{"formula": "S5Se3Sn4", "sg": "Pm", "case": "on the lattice of W4S5Se3", "xc": "optB88-vdW", "density of states within about 0.4 eV of the Fermi level [states/eV per atom]": 0.389}
{"formula": "Ge3O8Si", "sg": "Immm", "case": "-2% biaxial strain in the (001) plane", "xc": "PBEsol+D3", "electron effective mass [electron masses]": 0.31}
{"formula": "Mg4SnSiO8", "sg": "F-43m", "xc": "MACE-MPA-0 (machine-learned potential)", "longitudinal speed of sound in a polycrystal [km/s]": 8.062, "transverse speed of sound in a polycrystal [km/s]": 4.445, "elastic Debye temperature [K]": 667.0}
{"formula": "CrMoTe6", "sg": "Fm-3m", "xc": "PBE", "volume [Å³ per atom]": 37.3}
{"formula": "fluorite-type barium chloride", "case": "+0.75% uniaxial strain along [001]", "xc": "r²SCAN", "electron effective mass [electron masses]": 0.41}
{"formula": "Cd2SSe", "sg": "R-3m", "case": "+1.6% biaxial strain in the (0001) plane", "xc": "PBE", "energy relative to the unstrained cell [meV/atom]": 3.724, "mean in-plane stress, positive in tension [GPa]": 1.645}
{"formula": "Ge3Si", "sg": "R3m", "case": "-2.4% biaxial strain in the (11-20) plane", "xc": "SevenNet-0 (machine-learned potential)", "energy relative to the unstrained cell [meV/atom]": 8.072, "mean in-plane stress, positive in tension [GPa]": -2.491}
{"formula": "Co2GeRu2Si", "sg": "P-6m2", "case": "at 4 GPa", "xc": "MACE-MPA-0 (machine-learned potential)", "volume [Å³ per atom]": 12.3}
{"formula": "O6Si2Ti", "sg": "C222", "xc": "PBEsol", "remark": "doubtful: it includes the strain energy of another functional's geometry", "formation energy [eV per atom]": -2.83}
{"formula": "Cr2Li3Zn3", "sg": "P4mm", "case": "+1.5% biaxial strain in the (001) plane, other dimensions held", "xc": "SevenNet-l3i5 (machine-learned potential)", "remark": "doubtful: it relaxed to a cell whose proportions differ from the given one's by over 8%", "energy relative to the unstrained cell [meV/atom]": 1.899, "mean in-plane stress, positive in tension [GPa]": 1.272}
{"formula": "Cu2InAlO4", "sg": "C2/m", "xc": "SevenNet-0 (machine-learned potential)", "shear modulus (Hill average) [GPa]": 46.89, "Young's modulus (Hill average) [GPa]": 126.5, "Poisson's ratio (Hill average)": 0.349, "longitudinal speed of sound in a polycrystal [km/s]": 5.995, "transverse speed of sound in a polycrystal [km/s]": 2.885, "elastic Debye temperature [K]": 418.7}
{"formula": "K2NbO6Ta", "sg": "Pm", "lab value": "KTa0.5Nb0.5O3 (alloy): band gap 3.6 eV", "xc": "HSE06@PBE", "calculated band gap [eV]": 3.78}
{"formula": "Co2Ni3Si10", "sg": "R-3m", "case": "+1.5% uniaxial strain along [0001]", "xc": "GFN1-xTB (tight binding)", "volume [Å³ per atom]": 14.4}
{"formula": "wurtzite SiGe", "sg": "P63mc", "case": "+2.4% biaxial strain in the (10-10) plane", "xc": "GFN1-xTB (tight binding)", "volume [Å³ per atom]": 23.9}
{"formula": "AlGaO3", "sg": "R-3", "case": "+1.2% biaxial strain in the (10-10) plane", "xc": "PBE", "volume [Å³ per atom]": 9.6}
{"formula": "CdHgTe2", "sg": "P-4m2", "xc": "PET-OMat-S (machine-learned potential)", "volume [Å³ per atom]": 36.7}
{"formula": "AlGaN5Sc3", "sg": "R3m", "xc": "MACE-MPA-0 (machine-learned potential)", "bulk modulus [GPa]": 212}
{"formula": "PbSnSTe", "sg": "R3m", "case": "at 0.5 GPa", "xc": "PET-OMAD-S (machine-learned potential)", "lowest optical phonon at the zone centre (negative if imaginary) [cm⁻¹]": 48.61}
{"formula": "MnNb2P", "sg": "I-4", "xc": "PBE", "formation energy [eV per atom]": -0.56}
{"formula": "anhydrite (calcium sulfate)", "case": "+0.8% uniaxial strain along [100]", "xc": "LDA", "calculated smallest direct gap [eV]": 6.600}
{"formula": "Cs2SeBrF6", "sg": "Fm-3m", "xc": "PET-MAD-S 1.6 (machine-learned potential)", "shear modulus (Hill average) [GPa]": 3.81, "Young's modulus (Hill average) [GPa]": 10.64, "elastic constant C11 [GPa]": 29.38, "elastic constant C12 [GPa]": 11.08, "elastic constant C44 [GPa]": 1.92, "Poisson's ratio (Hill average)": 0.397}
{"formula": "BaZrSb6", "sg": "C2/m", "case": "+2.4% biaxial strain in the (001) plane, other dimensions held", "xc": "PET-MAD-S 1.6 (machine-learned potential)", "energy relative to the unstrained cell [meV/atom]": 7.855, "mean in-plane stress, positive in tension [GPa]": 1.569}
{"formula": "Se4SnTa", "sg": "P-3m1", "case": "on the lattice of VSnSe4", "xc": "PBE+D3(BJ)", "density of states within about 0.2 eV of the Fermi level [states/eV per atom]": 0.332}
{"formula": "CrCS", "sg": "Pmn21", "case": "-1% uniaxial strain along [001]", "xc": "LDA", "density of states within about 0.2 eV of the Fermi level [states/eV per atom]": 0.636}